[r²SCAN] Ta2TeSe2S (P3m1) (remark: doubtful: it includes the strain energy of another functional's geometry): energy of mixing ΔE_mix (reference states: Ta2Se3S and Ta2Te3S, both in space group P3m1) = 9.151 meV/atom